{"compound": "Cs5NaH4F2", "space_group": "Cmmm", "method": "r²SCAN", "remark": "doubtful: the cell and its end members may not have kept one structure", "energy of mixing from Cs3H2F and Na3H2F in the I4/mmm structure [meV/atom]": 57.33}
{"compound": "Cs3Na3H4F2", "space_group": "Amm2", "method": "r2SCAN+D3(BJ)-ATM", "remark": "doubtful: the cell and its end members may not have kept one structure", "energy of mixing from Cs3H2F and Na3H2F in the I4/mmm structure [meV/atom]": 146.1}